First-principles data

amorphous In-Zn-O with In:Zn = 1:3, Zn atom (bonded to 4 O; 2.71 Å from the defect) at an O vacancy holding two H (charge +2; as one H on metal and a hydroxyl; the missing O was bonded to 4 Zn; nearest metals Zn at 1.9 Å, Zn at 1.9 Å, Zn at 2.1 Å, Zn at 3.2 Å and Zn at 3.4 Å)
functional: LAK on r²SCAN geometries
remark: such values missed their lab check; a learned potential made the glass; the sign means little, as η is near 1
quadrupole coupling C_Q of ⁶⁷Zn: -19.2 MHz

amorphous In-Ga-Zn oxide (In:Ga:Zn = 1:3:2), Zn atom (bonded to 4 O; 3.67 Å from the defect) at an O vacancy (charge +2; the missing O was bonded to 2 Ga and 1 Zn; nearest metals Ga at 1.9 Å, Zn at 2.6 Å, Ga at 2.6 Å, Ga at 3.3 Å and Zn at 3.4 Å)
functional: LAK on r²SCAN geometries
remark: such values missed their lab check; a learned potential made the glass
quadrupole coupling C_Q of ⁶⁷Zn: -18.1 MHz

amorphous Ga-Zn-O with Ga:Zn = 2:1, Zn atom (bonded to 4 O at 1.92 to 1.96 Å), non-defective cell, melt-quench realization 7
functional: r²SCAN
remark: such values missed their lab check; a learned potential made the glass
quadrupole coupling C_Q of ⁶⁷Zn: 24.8 MHz
field-gradient asymmetry η: 0.28

amorphous In-Zn oxide (In:Zn = 1:1), Zn atom (bonded to 4 O; 3.54 Å from the defect) at an O vacancy holding one H (charge +1; as H on metal; the missing O was bonded to 1 In and 3 Zn; nearest metals Zn at 2.0 Å, In at 2.2 Å, Zn at 2.3 Å, In at 3.0 Å and Zn at 3.1 Å)
functional: r²SCAN
remark: such values missed their lab check; a learned potential made the glass; includes a lasting rearrangement of the glass
quadrupole coupling C_Q of ⁶⁷Zn: -30.6 MHz
field-gradient asymmetry η: 0.44

amorphous Ga-Zn-O with Ga:Zn = 1:1, Zn atom (bonded to 4 O; 3.80 Å from the defect) at an O vacancy (charge +2; the missing O was bonded to 1 Ga and 2 Zn; nearest metals Zn at 1.9 Å, Ga at 2.4 Å, Zn at 2.4 Å, Ga at 2.7 Å and Zn at 2.8 Å)
functional: r²SCAN
remark: such values missed their lab check; a learned potential made the glass
quadrupole coupling C_Q of ⁶⁷Zn: 23.0 MHz
field-gradient asymmetry η: 0.75

amorphous mixed oxide of indium, gallium and zinc in the atomic proportions 2:3:1, Zn atom (bonded to 5 O; 3.94 Å from the defect) at an O vacancy holding one H (charge +1; as H on metal; the missing O was bonded to 1 In, 2 Ga and 1 Zn; nearest metals Ga at 2.0 Å, Zn at 2.1 Å, In at 2.3 Å, Ga at 2.4 Å and Ga at 3.4 Å)
functional: r²SCAN
remark: such values missed their lab check; a learned potential made the glass; includes a lasting rearrangement of the glass
quadrupole coupling C_Q of ⁶⁷Zn: 20.1 MHz
field-gradient asymmetry η: 0.46

amorphous mixed oxide of indium, gallium and zinc in the atomic proportions 1:2:1, Zn atom (bonded to 5 O; 2.47 Å from the defect) at interstitial H (charge -1; as a hydroxyl; nearest metals Ga at 2.2 Å, Zn at 2.4 Å, Zn at 2.5 Å, Ga at 2.5 Å and Zn at 2.6 Å)
functional: LAK on r²SCAN geometries
remark: such values missed their lab check; a learned potential made the glass; metals trap two of the electrons, and in HSE06 such forms are almost never as stable as charge +1; includes a lasting rearrangement of the glass
quadrupole coupling C_Q of ⁶⁷Zn: 22.6 MHz

amorphous In-Zn-O with In:Zn = 1:5, Zn atom (bonded to 5 O at 1.95 to 2.33 Å), non-defective cell, melt-quench realization 6
functional: HSE06 on r²SCAN geometries
remark: such values missed their lab check; a learned potential made the glass
quadrupole coupling C_Q of ⁶⁷Zn: -16.4 MHz